We ran DFT-PBEsol on Tl2PdSe2 (Immm) and found that its formation energy is -0.33 eV/atom.
We ran PET-OMAD-S (machine-learned potential) on a sheet of GeInGaTe4 and found that its formation energy is -0.16 eV/atom.
When SrAlBr6 (Fm-3m) is calculated with r2SCAN-L, the formation energy is -1.37 eV/atom.
We ran DFT (LDA) on Ta3VS6Se2 (P3m1) (remark: doubtful: it includes the strain energy of another functional's geometry) and found that its formation energy is -1.04 eV/atom.
We ran SCAN+rVV10 on K2Ag (P6/mmm) (remark: doubtful: it includes the strain energy of another functional's geometry) and found that its formation energy is 0.23 eV/atom.
When Sc5GeTe4 (I4/m) is calculated with PET-MAD-S 1.6 (machine-learned potential), the formation energy is -1.30 eV/atom.
When Fe3Mo (Pm-3n) is calculated with MS-B86bl (remark: doubtful), the formation energy is 0.07 eV/atom.
We ran DFT-r2SCAN on Cd7S5Se2 (C2/m) (remark: doubtful: it includes the strain energy of another functional's geometry) and found that its formation energy is -0.70 eV/atom.
When TiTaO4 (I-4m2) is calculated with DFT (LDA) (remark: doubtful: it includes the strain energy of another functional's geometry), the formation energy is -3.19 eV/atom.
We ran mBEEF on Mg4NiSTe4 (I-4) (remark: doubtful: it includes the strain energy of another functional's geometry) and found that its formation energy is -0.87 eV/atom.
When Cu3Sn4 (P-3m1) is calculated with DFT-PBEsol, the formation energy is 0.00 eV/atom.
We ran DFT-r2SCAN on AlCrNi2C (P4/mmm) and found that its formation energy is -0.15 eV/atom.
When Zr2AuNiCu2In2 (P-4m2) is calculated with AM05 (remark: doubtful: it includes the strain energy of another functional's geometry), the formation energy is -0.38 eV/atom.
We ran DFT-r2SCAN on Sc4AlC2Pb (P-6m2) and found that its formation energy is -0.69 eV/atom.
We ran DFT-PBE on ErFe2C2 (Fddd) and found that its formation energy is -0.28 eV/atom.
When BaLaKS3 (Cmcm) is calculated with DFT-PBEsol (remark: doubtful: the cell's symmetry or starting geometry may have kept it from a lower structure), the formation energy is -1.73 eV/atom.